First-principles data

HSE06 predicts that a (110)-oriented surface of MgScZr2 (Pmm2) (d_slab = 7.7 Å) has a theoretical band-gap energy of 0.00 eV.
r²SCAN+D3(BJ)-ATM gives a (110)-oriented surface of Ti6N5 (C2/m) (d_slab = 4.3 Å) a γ_surf of 2.94 J/m².